Computed values

1. Al in Si(001) under H at Δμ = −0.12 eV: LDA surface energy 0.373 J/m², clearing potential -1.05 eV, mean surface stress 0.441 N/m, distance to a phase boundary 0.085 eV